Ti3InN (Cmmm, no. 65), substitutional B on the N site (BN), 1 out of 6 / r²SCAN / ΔE_sub 3.01 eV
clinopyroxene NaInGe2O6, substitutional S on the O site (SO) (2-fold site), 1 out of 24 / HSE / ΔE_sub 2.89 eV